Compound, Space group, Functional, Correction by diffusion Monte Carlo to the cohesive energy [eV per atom]
24R-SiC, R3m, "diffusion Monte Carlo on cohesion (with LDA's fixed nodes, against r²SCAN+rVV10)", -0.09